Computed values

compound	system	method	theoretical band gap E_g [eV]
intermetallic Ta₅Mo₂	slab model of the (0001) surface, t_film ≈ 13 Å, surface ∥ parent {111}_cubic, outermost Ta → V	HSE06	0.00